Formula, Symmetry, Case, Theory, Result
orthorhombic ordered Zr0.5Ti0.5Si (010) surface, "Pmn21, no. 31", slab thickness = 13.5 Å, PET-OMat-S (machine-learned potential), surface energy σ 2.2 J/m2
tetragonal TlSe (101) surface, -, slab thickness = 10.8 Å, DFT (PBE), electron affinity 4.2 eV
PdAu, P4/nmm, "(100) surface, 5.7 Å film", r2SCAN meta-GGA, electronic density of states near the Fermi level (within about 0.2 eV) 1.099 states/eV per atom
hexagonal YAuZn4 (11-20) surface, "P6/mmm, no. 191", slab thickness = 6.6 Å, DFT (PBEsol), E_vac − EF 3.4 eV